PBE gives hexagonal Ga2La in P6/mmm (ε_biax = -0.5% in the (0001) plane) a theoretical band-gap energy of 0.00 eV. In the lab, unstrained Ga2La (P6/mmm) shows a band gap of 0 eV (a metal, no gap).

r²SCAN gives tetragonal ScNa3F2I4 in I4/mmm a volume per atom of 43.7 Å³ per atom.